According to r2SCAN on r2SCAN+rVV10 geometries, a free-standing Hf₀.₅Zr₀.₅O₂ slab (parent phase: polar orthorhombic Pca21, orientation: (001), cation layers: 6) (polar axis along c, alternating Hf and Zr planes, 1 H₂O adsorbed on each surface and 1 H⁺ transferred from the positive to the negative surface per 26 Å² cell) (remark: not checked against measurements) has a surface energy per unit area (mean of both faces, relative to the crystal and free H2O at 0 K) of 0.72 J/m², an energy above the monoclinic bulk (space group P21/c), with H₂O referenced to the free molecule at 0 K of 252.7 meV per cation and a bulk energy of the parent phase with respect to monoclinic P21/c bulk of 55.3 meV per cation.
At the LDA on r2SCAN+rVV10 geometries level, a free-standing (111) film of 5 cation layers cut from monoclinic (P21/c) HfO2 (with 1 × (O replaced by 2 F) on each face per 49 Å² cell) (remark: not checked against measurements) shows a surface energy per unit area (mean of both faces, relative to the crystal and free HF and H2O at 0 K) of 0.84 J/m², a formation energy relative to bulk monoclinic P21/c and gas-phase HF and H₂O at 0 K of 254.5 meV per cation, a substitution energy per O replaced with 2 F, relative to the clean slab, with HF as reactant and H₂O as by-product (negative if exothermic) of -2.441 eV and a magnitude of the vacuum-level step across the film of 0.00 eV.
According to one-shot HSE06 on r2SCAN+rVV10 orbitals and geometries, a free-standing ZrO₂ slab (parent phase: polar orthorhombic Pca21, orientation: (001), cation layers: 6) (c-axis polarization, per 27 Å² cell: 1 extra F⁻ on the positive side, 1 extra H⁺ on the negative side) (remark: not checked against measurements) has a surface energy per unit area (mean of both faces, relative to the crystal and free HF at 0 K) of 1.08 J/m², an energy above the monoclinic bulk (space group P21/c), with HF referenced to the free molecule at 0 K of 361.1 meV per cation and a bulk energy of the parent phase with respect to monoclinic P21/c bulk of 62.4 meV per cation.